Crystal, Space group, System, Method, Remark, Result
CaCo2B2, I4/mmm, -, r2SCAN, -, magnetization M 0.0 μB per atom
VCr3, Fm-3m, -, r2SCAN, -, magnetization M 0.1 μB per atom
YMn2B6, Immm, -, r2SCAN, -, max. atomic moment 1.96 Bohr magnetons; μ_0M_s 0.00 T; magnitude of the spin polarization at the Fermi level 0.00 %; energy of the lowest non-ferromagnetic order relative to the ferromagnetic state -134 meV per magnetic atom
InSbTe3, R3m, -, r2SCAN+rVV10, -, mass per unit volume 6.37 g/cc; energy above the lowest-energy combination of other phases 18 meV/atom; cohesion energy 2.83 eV/atom
VPd15Sn4, P4/mmm, -, r2SCAN, -, bulk modulus B0 169 GPa
Fe6GeSi, P4/mmm, -, OFR2, -, magnetization M 1.3 μB per atom
Zr4AlC3, P63/mmc, (10-10) surface, r2SCAN, -, work function φ 3.3 eV
alpha-ZnP2, P43212, (1 1 2) surface, r2SCAN, -, surface formation energy 0.9 J/m^2
Mg2WO5, Cmcm, -, HSE06, -, calculated band gap 3.9 eV
Sc3S4, I4/mmm, -, r2SCAN, -, V/N 20 Å³ per atom
K2Pb(OH)6, R-3, -, HSE06, -, calculated band gap 3.8 eV
Mg2Si5N8, Cc, -, r2SCAN, -, E_f -1.3 eV/atom
Sr3CrN3, P63/m, "(10-11) surface, no spin", r2SCAN, -, surface formation energy 0.8 J/m^2
SrMg2N2, P-3m1, -, derived from diffusion Monte Carlo on cohesion (with LDA's fixed nodes) and from the RPA on formation and cohesion (on r2SCAN's orbitals), -, RPA underestimate of E_coh 0.08 eV/atom
V8Ga4CN3, P-3m1, -, r2SCAN, -, V/N 12 Å³ per atom
Fe7Ti5O18, P1, -, r2SCAN+U, -, E_f -2.4 eV/atom
CaAg2Cd9, I41/amd, -, r2SCAN, -, mass per unit volume 8.01 g/cc; energy above the lowest-energy combination of other phases 10 meV/atom; cohesion energy 1.60 eV/atom; N(EF) 0.36 per eV per atom
ZrAl3-type Pd3In, -, -, r2SCAN, -, V/N 16 Å³ per atom
Mg3V2O8, Cmce, -, the RPA on the volume (on r2SCAN's orbitals), -, RPA atomic volume 11.07 Å³ per atom
Zr2CdZn2, I4/mmm, -, the RPA on the bulk modulus (on r2SCAN's orbitals), -, bulk modulus K calculated within the RPA 97.8 GPa
chalcopyrite TlCuS2, I-42d, -, the relaxation of a second structure type (r2SCAN), -, ΔEg (DFT) for the transition to the α-NaFeO2-type phase 0.00 eV; ΔV/V0 (original phase → α-NaFeO2 type) -16.1 %
Dy3Fe6Ge5, Immm, -, r2SCAN, 4f levels left out, calculated band gap 0.0 eV
MnPd5H4, Cmmm, -, r2SCAN, -, V/N 10 Å³ per atom
Sr6ZrO8, Fm-3m, -, r2SCAN, -, mass per unit volume 4.74 g/cc; energy above the lowest-energy combination of other phases 19 meV/atom; cohesion energy 5.77 eV/atom